formula, functional, segregation energy E_seg [eV]
silver alloyed with 0.14% tin and having 25 nm grains with Σ5(310) boundaries, DFT (PBE), -0.257